Calculated properties

Q: What does PBEsol on rescaled r²SCAN geometries give for a freestanding 0.69 nm (100) film of NbAs (No. 109) (4 atomic layers, with 2.4 Cl atoms/nm² adsorbed in an ordered layer on the top face, 300 K, current along [010]) (remark: not checked against measurements; a slightly lower magnetic state may exist; for the clean film: a slightly lower magnetic state may exist)?
A: The ballistic conductance relative to the clean film along the same crystal direction is 0.682.

Q: What does PBEsol on rescaled r²SCAN geometries give for a freestanding 1.07 nm (001) film of TiSi2 (No. 70) (with a the shortest axis and c the longest, 5 atomic layers, with 5.1 Cl atoms/nm² adsorbed in an ordered layer on the top face, 300 K, current along [1-10]) (remark: not checked against measurements; for the clean film: functionals differ widely on its moments)?
A: The ballistic conductance relative to the clean film along the same crystal direction is 0.906.

Task: estimate the RPBE on rescaled r²SCAN geometries result for a free-standing 0.66 nm thick (112) film of NbP (I41md) (6 atomic layers, unlike faces with the top one Nb-terminated, with 3.4 O atoms/nm² adsorbed in an ordered layer on the top face, 300 K, current along [11-1]) (remark: not checked against measurements; for the clean film: functionals differ widely on its moments).
Answer: ballistic conductance relative to the clean film along the same crystal direction 0.602

Task: estimate the RPBE on rescaled r²SCAN geometries result for a freestanding 1.75 nm (100) film of CoSi (No. 198) (32 atomic layers, both faces Co/Si-terminated and cut 0.87 Å above the next Co/Si layer, with 5.2 O atoms/nm² adsorbed in an ordered layer on the top face, 300 K, current along the more conductive in-plane <100> axis) (remark: not checked against measurements; for the clean film: functionals differ widely on its moments).
Answer: ballistic conductance relative to the clean film along the same crystal direction 0.830